DFT results

HSE06 gives orthorhombic InGaAl₃As₅ (indium gallium aluminum arsenide) (Imm2) a calculated band gap of 1.81 eV.
B3PW91 gives tetragonal CdCaSi₂N₄ (I4̄) (at the lattice parameters of CaZnSi₂N₄) a calculated band gap of 4.31 eV.
WC gives trigonal InAl₅As₃Bi₃ (P3m1) a calculated band gap of 0.00 eV.
r2SCAN predicts that tetragonal V-Mn-Zn compound VMnZn (I4mm) has a calculated band gap of 0.00 eV.
optB86b-vdW predicts that half-Heusler PtTiGe (F4̄3m) (biaxially strained by +3% in the (110) plane, cell otherwise fixed) has a calculated band gap of 0.71 eV.
HSE06 predicts that Mg2CdHgZn2Te6 (P2) (-2.4% biaxial strain in the (001) plane) has a calculated band gap of 1.14 eV.
HISS gives IrRuSi2 (Pmn21) a calculated band gap of 0.00 eV.
PBEsol gives monoclinic germanium oxide (P2₁/c) a calculated band gap of 3.47 eV. As measured, GeO2 (amorphous) has an optical gap of 5.6 eV (absorption edge, fused glass).
PBE0 gives trigonal Cs₃H₂F (P3̄m1) a calculated band gap of 4.53 eV.
HSE12 predicts that triclinic MnV₂S₄ (manganese vanadium sulfide) (P1̄) (remark: not the ground state) has a calculated band gap of 0.00 eV.
PBEsol+D3(BJ) gives Cs3TlF4 (R3m) a calculated band gap of 4.01 eV.
PBEsol0 predicts that trigonal BaMgO₂ (barium magnesium oxide) (P3₁21) has a calculated band gap of 5.45 eV.
PBEsol+DMFT predicts that cubic VInF₃ (vanadium indium fluoride) (Pm3̄m) has a calculated band gap of 2.88 eV.
AM05 gives rhombohedral In₂Ga₂AlSb₅ (indium gallium aluminum antimonide) (R3m) a calculated band gap of 0.00 eV.
optB88-vdW predicts that rhombohedral HgCd₄Se₂Te₃ (R3m) has a calculated band gap of 0.00 eV.
HSE06 gives rhombohedral Ir₃CoSb₄Te₄ (R3) a calculated band gap of 1.16 eV.